r²SCAN predicts that TcP (Pnma) has an E_f of -0.63 eV atom⁻¹.
GGA-PBEsol predicts that Ge₂Pd₂Sr (I4/mmm) has an E_f of -0.74 eV atom⁻¹.
r2SCAN+rVV10 gives Cs₃FSe (Pm3̄m) an E_f of -1.95 eV atom⁻¹.
r²SCAN predicts that Ba₃Bi₂O₁₂Pb₂ (P4/mmm) has an E_f of -1.64 eV atom⁻¹.
GGA-PBE predicts that Al₂SiTi (I4̄m2) has an E_f of -0.40 eV atom⁻¹.
r2SCAN+rVV10 gives Cs₂Te₃ (Cmc2₁) an E_f of -0.92 eV atom⁻¹.
DFT-LDA gives In₂Li₂S₅Zn (P1̄) an E_f of -0.87 eV atom⁻¹.
r2SCAN+U gives Cl (Cmce) (no spin) an E_f of -0.08 eV atom⁻¹.